Simulation summary

Task: estimate the rev-vdW-DF2 result for the reaction HCO* → CO* + H* on Ru(10-15).
Answer: d(C–H) at the transition state for the bond being cleaved 1.48 angstrom, magnitude of the TS imaginary frequency with the slab atoms held fixed 630 1/cm and net charge on the adsorbate at the saddle point (Bader partitioning) -0.83 e